| formula | space group | method | remark | result |
|---|---|---|---|---|
| ZrTi3Zn4 | P4/mmm | r²SCAN | - | size of the Zn NMR quadrupolar coupling C_Q 1.10 MHz; highest nuclear quadrupole resonance frequency of zinc 0.326 MHz |
| tetragonal Ca2IrCdN | P4/mmm | r²SCAN | - | mean Bader atomic volume of calcium 13.4 Å^3; mean Bader atomic volume of iridium 27.6 Å^3; mean Bader atomic volume of cadmium 31.4 Å^3; mean Bader atomic volume of nitrogen 12.2 Å^3 |
| Ca2CuAu6 | P-3m1 | r²SCAN | - | bare plasma frequency ω_pl 5.32 eV; rms Fermi velocity ⟨v_F²⟩^(1/2) 7.44 ×10⁵ m/s; ρ_0 × λ 14.0 ×10⁻¹⁶ Ω m²; minimum plasma frequency 4.73 eV; maximum Drude plasma frequency 5.60 eV; ρλ product along the best axis 12.6 ×10⁻¹⁶ Ω m² |
| monoclinic TlPu2Cl6 | C2/m | r2SCAN+U | - | average volume per atom 35 Å3/atom |
| tetragonal CaLaPd5Si2 | P4/mmm | r²SCAN | - | volume-normalised absorption cross-section of a small spherical particle in water over 400–700 nm 19 μm²/μm³; volume-normalised absorption cross-section of a small spherical particle in water over 700–1350 nm 5.6 μm²/μm³ |
| rhombohedral Rb2LiGa3F12 | R-3m | r2SCAN shifted to the HSE06 gap | - | ordinary refractive index at 589 nm 1.42; RI at 589 nm (along c) 1.43 |
| hexagonal Co6NiAs4 | P-6m2 | r²SCAN | - | arsenic 4p occupation number per atom 3.7; centre of gravity of the occupied As 4p states with respect to the Fermi energy -5.11 eV |
| monoclinic AgCoF4 | C2/m | HSE | - | theoretical band gap E_g 2.2 eV |
| tetragonal YTiCo2 | P4/mmm | r²SCAN | - | worst-axis resistivity scaling figure of merit ρ_0 × λ 25.1 ×10⁻¹⁶ Ω m² |
| monoclinic Ba2AuAs2 | C2/m | r2SCAN+rVV10 | metallic, and in good metals electrons carry most of the heat | Pugh's ductility index (B/G) 1.79; longitudinal elastic wave velocity (v_l) 3.53 km/s; speed of sound (transverse waves) 1.99 km/s; v_m 2.22 km/s; Debye temperature θ_D 214 K; minimum lattice thermal conductivity 0.44 W m⁻¹ K⁻¹ |
| monoclinic Mg3Ti3In2 | Pm | r²SCAN | - | average net Bader charge per Mg atom 1.44 e; average net Bader charge per Ti atom 0.07 e; average net Bader charge per In atom -2.26 e |
| rhombohedral CsTlBr3 | R-3 | r2SCAN+rVV10 | - | average volume per atom 38 Å3/atom |
| Tl2Cu2SnBr6 | C2/m | HSE | - | theoretical direct band gap 2.56 eV; theoretical band-gap energy (incl. SOC) 2.41 eV; theoretical smallest direct gap including spin–orbit coupling (SOC) 2.50 eV |
| tetragonal SrCu2SiP | I4mm | r²SCAN | - | imaginary dielectric function ε_2 (interband only) at 3 eV 12; imaginary dielectric function ε_2 (interband only) at 5 eV 8.4 |
| tetragonal BiF4 | I41/amd | r²SCAN | - | R(450 nm) 6 %; R(550 nm) 7 %; R(633 nm) 3 %; R(650 nm) 3 % |
| Ce3Ti2N6 | I4/mmm | r2SCAN shifted to the HSE06 gap | - | ordinary refractive index at 589 nm 3.34; RI at 589 nm (along c) 3.16 |
| tetragonal TaZn8 | I4/mmm | r²SCAN | - | E_form 0.0 eV atom⁻¹ |
| orthorhombic CaPtAu3 | Cmcm | r²SCAN | - | R(450 nm) 51 %; R(550 nm) 53 %; R(633 nm) 54 %; R(650 nm) 55 % |
| ZrNbMo2 | P4/mmm | r²SCAN | - | DOS at E_F 1.07 per eV per atom |
| orthorhombic Zr2Zn3Ga | Fmmm | r²SCAN | - | 11 component of the elastic stiffness tensor in Voigt notation 180 GPa; 12 component of the elastic stiffness tensor in Voigt notation 75.7 GPa; 13 component of the elastic stiffness tensor in Voigt notation 77.4 GPa; 22 component of the elastic stiffness tensor in Voigt notation 237 GPa; 23 component of the elastic stiffness tensor in Voigt notation 55.6 GPa; 33 component of the elastic stiffness tensor in Voigt notation 228 GPa |
| Ca2TaPt3Si4 | P-4m2 | r²SCAN | - | shortest Pt–Si bond length 2.43 angstrom; shortest Ta–Si bond length 2.57 angstrom; shortest Ca–Si bond length 3.14 angstrom |
| triclinic C13H10ClNO | P-1 | r2SCAN+rVV10 shifted to the HSE06 gap | - | index of refraction at 16° to the b-axis for a wavelength of 589 nm 1.62; n(589 nm) at 8° from the a axis 1.90; principal index of refraction at λ = 589 nm with vibration direction 34° from c 2.16 |
| rhombohedral CoFe3Cr2(PO4)6 | R3 | r2SCAN+U | - | shear modulus G 60.8 GPa; modulus of elasticity 162 GPa; ν 0.33; D_calc 3.55 g/cm^3; bulk modulus B 156 GPa; universal anisotropy index A^U 0.08 |
| Ta2Ge | Pnma | r²SCAN | - | tantalum 5d occupation number per atom 4.1; centre of gravity of the occupied Ta 5d states with respect to the Fermi energy -2.70 eV; germanium 4s occupation number per atom 1.2; centre of gravity of the occupied Ge 4s states with respect to the Fermi energy -10.23 eV; germanium 4p occupation number per atom 3.0; centre of gravity of the occupied Ge 4p states with respect to the Fermi energy -4.26 eV |
| Mg6Pd2Sn | Immm | r²SCAN | - | Fermi-level DOS projected onto Pd 4d orbitals (per eV per Pd atom) 0.12; Fermi-level DOS projected onto Sn 5s orbitals (per eV per Sn atom) 0.059; Fermi-level DOS projected onto Sn 5p orbitals (per eV per Sn atom) 0.52 |
| tetragonal Sr10CuFe4O20 | I4/m | r2SCAN+U | - | Cu magnetic moment -0.81 μB; Fe magnetic moment 3.20 μB |
| Ir7Al | Fm-3m | r²SCAN | - | average volume per atom 14 Å3/atom |
| As2Se | P-3m1 | r2SCAN+rVV10 | - | ε_1 at 633 nm 23; Im(ε) at 633 nm 32 |
| Sc4Pt7Ga6 | Im-3m | r²SCAN | - | bare Drude plasma energy 2.95 eV; lowest volume plasmon energy E_p 14.71 eV; solar absorptance of an opaque sample 48 %; daylight transmittance of a 10 nm film 25 %; mean imaginary part of the interband dielectric function from 800 to 2500 nm 23 |
| orthorhombic Y2FeSi4 | Amm2 | r²SCAN | - | DOS at E_F 0.42 per eV per atom |
| orthorhombic CsCe2CuS4 | Cmcm | r2SCAN+rVV10 | - | net magnetization 0.1 μB per atom |
| half-Heusler LiInSi | - | r2SCAN shifted to the HSE06 gap | - | direct absorption coefficient at 589 nm 36 per μm; ideal solar conversion efficiency of a 0.5 micron thick PV cell without phonon-assisted absorption 8.8 % |